{"formula": "tetragonal Ru3Ni3Zr4Hf2", "sg": "I4/mmm, no. 139", "xc": "LDA", "remark": "doubtful: it includes the strain energy of another functional's geometry", "formation enthalpy [eV per atom]": -0.47}